{"formula": "rock-salt sodium bromide", "sg": "Fm-3m", "case": "-1.5% (110) biaxial strain, out-of-plane dimension fixed", "xc": "DFT (PBEsol)", "reciprocal of the direction-averaged inverse hole effective mass [m₀]": 1.025, "energy difference ΔE with respect to the unstrained lattice [meV atom⁻¹]": 1.985, "average in-plane stress (tensile positive) [GPa]": -0.825}